Calculated properties

Crystal	Case	Theory	Remark	Result
hydroxylated (-111) surface of monoclinic HfO2 with 2.3 terminal and 2.3 bridging OH groups per nm²	surface Hf atom (bonded to 6 O, and to O of the adsorbate; 1.8 Å below the adsorbate-free surface's top heavy atom; one of 2 alike) beside reacted acetic acid (split into C2H3O2 (on Hf) and H (on O)), at a coverage of 0.76/nm²	HSE06 ΔSCF on r²SCAN+rVV10 geometries	its lab check passed, but had no case like this; its calibration, in a metal, may not carry over; other products may be lower; less sure for a transition metal in a compound	Hf 4f7/2 BE (vs. E_vac of the adsorbate-free surface, one-point calibration to experiment) 21.44 eV
Mo(110)-(2×1)-O (θ = 1/2, 3-fold hollow sites)	Hf atom (in C11H13Hf; bonded to 11 C, and to 2 O of the surface) of reacted HfCp2Me2 (split into C11H13Hf (on O) and CH3 (on Mo)), at a coverage of 0.89/nm²	RPBE ΔSCF on r²SCAN+rVV10 geometries	its lab check passed, but had no case like this; its calibration, in a metal, may not carry over; other products may be lower; less sure for a transition metal in a compound	Hf 4f7/2 BE (vs. EF, one-point calibration to experiment) 15.97 eV
α-cristobalite SiO2(101) with 4.9 single silanols per nm²	Hf atom (in Cl3H2HfO3Sn; bonded to 2 O and 3 Cl) of the adsorbed product of the step Sn-O-H* + HfCl4 → Sn-O-HfCl3* + HCl (earlier: SnCl4 binds at O-H and loses Cl as HCl, then H2O replaces the grafted group's Cl with OH, releasing HCl (three times)), coverage 0.61 per nm²	r²SCAN ΔSCF on r²SCAN+rVV10 geometries	its lab check passed, but had no case like this; its calibration, in a metal, may not carry over; the product may have lower forms; less sure for a transition metal in a compound	Hf 4f7/2 BE (vs. E_vac of the adsorbate-free surface, one-point calibration to experiment) 23.10 eV
bare, unpassivated (10-10) AlN	Hf atom (bonded to 4 Cl, and to 2 N of the surface) of intact adsorbed HfCl4, at a coverage of 1.08/nm²	r²SCAN ΔSCF on r²SCAN+rVV10 geometries	its lab check passed, but had no case like this; its calibration, in a metal, may not carry over; less sure, as electrons probably drifted into a level that the hole pulls down; less sure for a transition metal in a compound	Hf 4f7/2 BE (vs. E_vac of the adsorbate-free surface, one-point calibration to experiment) 22.35 eV